Crystal & Space group & System & Method & Remark & Result \\
\hline
In2SeS & - & sheet, two layers, turned 180°, S over In & HSE06@PBE & doubtful & electron affinity (EA) 4.25 eV \\
monoclinic ordered PtNiGe$_{0.5}$Si$_{1.5}$ & Pm & - & PET-OMat-S (machine-learned potential) & - & ΔE$_f$ -0.52 eV per atom \\
NbOS & - & atomically thin sheet, double layer, interlayer rotation 180°, O at the S top site & DFT-r2SCAN & doubtful & WF 6.11 eV \\
trigonal CoNi$_2$Cu & P3m1 & - & DFT-PBEsol & - & lattice constant a 2.459 Å; unit-cell parameter c 8.119 Å; volumetric mass density 9.369 g/cm³; average distance from each atom to its closest neighbor 2.437 Å; mean nearest-neighbour (NN) distance of cobalt for a coordination number of 12 2.465 Å \\
rhombohedral ordered Na$_{0.5}$Li$_{0.5}$Ta$_{0.5}$Nb$_{0.5}$O$_3$ & R3 & 2:2 superlattice & DFT-PBE & doubtful: the result may have an error that comes from the set-up or the analysis & electron band mass 1.03 m0 \\
trigonal NbMoCr$_2$Al$_2$C$_2$ & P3m1 & 1:1 superlattice & PET-OMat-S (machine-learned potential) & - & bulk modulus B 167 GPa \\
MoSe$_2$ & - & atomically thin sheet & r²SCAN+rVV10 & - & IP 5.53 eV \\
Sb$_2$SeTe$_2$ & - & atomically thin sheet & PBE+D3(BJ) & - & ΔE$_f$ -0.07 eV per atom \\